zinc-blende gallium bismide (F4̄3m), (110)-oriented surface, 6.7 Å slab / DFT-PBEsol / WF 4.33 eV
O₆ReW (P4/mmm), Nb substitutional on Re, substituted fraction x = 1/4 / DFT-PBE (remark: doubtful: it includes the strain energy of another functional's geometry) / energy of substitution -2.27 eV
ordered Ta₀.₅Nb₀.₅MoP₂ (Amm2), Hf substitutional on Mo (site 1 of 2), substituted fraction x = 1/6 / DFT-PBE (remark: doubtful: it relaxed to a cell whose proportions differ from the given one's by over 8%) / energy of substitution -1.19 eV
ordered In₀.₅Ga₀.₅Bi (P4̄m2), (001)-oriented surface, 19.2 Å slab / DFT-PBEsol (remark: doubtful) / DOS near E_F (about ±0.2 eV) 0.277 states/eV per atom